We ran MS-B86bl on Ga<sub>2</sub>Al<sub>2</sub>N<sub>3</sub>Sb [R3m] and found that its N(E) within ~0.2 eV of E<sub>F</sub> is 0.093 states/eV per atom.
When HfTiGe [P-62m] is calculated with LDA (remark: doubtful: it includes the strain energy of another functional's geometry), the heat of formation is -0.7 eV per atom.
We ran WC on In<sub>3</sub>Al<sub>2</sub>N<sub>3</sub>As<sub>2</sub> [Cm] (remark: doubtful: it includes the strain energy of another functional's geometry) and found that its heat of formation is -0.3 eV per atom.
When Sr<sub>5</sub>SSe<sub>4</sub> [Immm] (on the lattice of Ba5SSe4) is calculated with PBEsol, the calculated minimum direct band gap is 2.279 eV.
When CaAuAs [P-6m2] (-2.4% uniaxial strain along [1-100]) is calculated with PBEsol, the volume per atom is 22 Å^3/atom.
When Zr<sub>3</sub>O [R-3c] (+2% biaxial strain in the (11-20) plane) is calculated with r2SCAN, the N(E) within ~0.2 eV of E<sub>F</sub> is 0.407 states/eV per atom, the strain-induced change in total energy is 8.916 meV atom⁻¹ and the mean in-plane stress σ<sub>∥</sub> (positive = tensile) is 3.674 GPa.
When ScPd<sub>6</sub>Ge<sub>2</sub> [P-62m] (on the lattice of ScPd6Sn2) is calculated with HSE06, the calculated band gap E<sub>g</sub> is 0.0 eV.
When Ti<sub>2</sub>SnSe<sub>6</sub> [P-31m] (at 2 GPa) is calculated with r2SCAN+D3(BJ), the cell length a is 6.301 angstrom, the cell parameter along the c axis is 5.838 angstrom, the ρ is 5.693 g cm⁻³, the ⟨d<sub>NN</sub>⟩ is 2.571 angstrom, the distance from selenium to the closest atom in its first coordination shell is 2.558 angstrom and the largest Se–ligand distance in the first coordination shell is 2.680 angstrom.
When BaRh2Sn [P63/mmc] (-3% biaxial strain in the (10-10) plane) is calculated with HSE06, the volume per atom is 23 Å^3/atom.
We ran HSE06+D3(BJ) on Hf<sub>3</sub>S<sub>5</sub>Te [P3m1] (+4.5% shear strain between [11-20] and [0001]) and found that its calculated band gap E<sub>g</sub> is 0.0 eV.
When BaTiAs2O8 [P-3] is calculated with r2SCAN, the heat of formation is -2.3 eV per atom.
We ran PBEsol on MnAuAg [I4mm] (remark: doubtful) and found that its magnetocrystalline anisotropy energy (positive for an easy axis) is -0.095 meV atom⁻¹.
We ran LDA on SnBiAs<sub>2</sub> [R3m] (remark: without LO-TO splitting) and found that its highest phonon wavenumber at q = 0 (without LO–TO splitting) is 185 cm-1.
We ran r2SCAN-L on ZnCd<sub>3</sub>S<sub>4</sub> [I-42m] and found that its volume per atom is 24 Å^3/atom.
We ran N12 on WNi8 [I4/mmm] and found that its volume per atom is 11 Å^3/atom.
When C<sub>14</sub>H<sub>14</sub>N<sub>4</sub>O<sub>6</sub> [P-1] (+1.2% uniaxial strain along [010]) is calculated with rVV10, the strain-induced change in total energy is 0.076 meV atom⁻¹ and the uniaxial normal stress (compression negative) is 0.225 GPa.
When Rh<sub>2</sub>NiSe<sub>6</sub> [C2/m] is calculated with HSE06, the calculated band gap E<sub>g</sub> is 0.0 eV.
Experimentally, InSeCl (CdCl2 type, R-3m) has a density of 4.52 g/cm³ (experimental density, not X-ray). When InSeCl [P3m1] is calculated with HSE06+D3, the ρ is 4.673 g cm⁻³, the ⟨d<sub>NN</sub>⟩ is 2.671 angstrom, the cell length a is 3.906 angstrom, the cell parameter along the c axis is 6.167 angstrom and the average of the 3 shortest interatomic distances from the Cl site is 2.792 angstrom.
We ran r2SCAN on Ti<sub>2</sub>Nb<sub>5</sub> [C2/m] (on the lattice of Ti2Mo5) and found that its ⟨d<sub>NN</sub>⟩ is 2.701 angstrom and its mean distance between the Nb site and its first-shell neighbors is 2.888 angstrom.
We ran SevenNet-0 (machine-learned potential) on Cd<sub>2</sub>SSe [C2/m] and found that its ΔE relative to the I41/amd configuration is 3.304 meV atom⁻¹.
When LiSbSe<sub>2</sub> [R-3m] is calculated with PBEsol, the heat of formation is -0.6 eV per atom.
When TaTi2 [Fd-3m] is calculated with PBEsol, the bulk modulus K is 137 GPa.
We ran MEAM (force field) on Mn<sub>3</sub>CoFe<sub>6</sub>Ni<sub>6</sub> [I4mm] (+1.5% uniaxial strain along [001]) and found that its volume per atom is 12 Å^3/atom.
When W<sub>2</sub>Fe<sub>3</sub>As [P6<sub>3</sub>/mmc] is calculated with r2SCAN, the N(E) within ~0.4 eV of E<sub>F</sub> is 0.613 states/eV per atom, the electron spin polarization in an energy window around E<sub>F</sub> is -9.53 % and the max. atomic spin moment m<sub>s</sub> is 2.600 μB.